Calculated properties

La2MgRh4Sb3 [P-4m2, no. 115] was studied in r2SCAN, where its ε1 at 633 nm equals 4.3 and its imaginary part of the dielectric constant at a wavelength of 633 nm equals 15. EuZrF7 [P2_1, no. 4] was studied in r2SCAN shifted to the HSE06 gap, where its direct-transition absorption onset at α = 1 × 10⁴ cm⁻¹ equals 5.12 eV, its theoretical absorption threshold measured from the band-gap energy equals 0.01 eV, its direct-transition absorption onset at α = 10 × 10⁴ cm⁻¹ equals 11.10 eV, its optical absorption coefficient for vertical transitions at a wavelength of 589 nm equals 0.00 per μm and its η_max of an ideal 0.5 μm thick solar cell (direct transitions only) equals 0.0 %. TaWO4 [Cmmm, no. 65] was studied in r2SCAN+U, where its band gap pressure coefficient equals -19.7 meV/GPa, its theoretical volume deformation potential of the band gap aV equals 4.56 eV, its theoretical rate of change of the minimum vertical gap with the natural logarithm of volume equals 4.31 eV, its fractional change in magnetic moment per fractional change in volume equals 0.36 and its modulus of hydrostatic compression equals 232 GPa. Within r2SCAN+rVV10, KPbCuCl4 [P2_1/m, no. 11] is found to have a theoretical direct band gap of 2.76 eV and a theoretical electronic band gap Eg with SOC included of 2.15 eV.